DFT results

formula & symmetry & theory & volume [Å³/atom] \\
\hline
In6MoO12 & R-3 & MS1 & 12.5 \\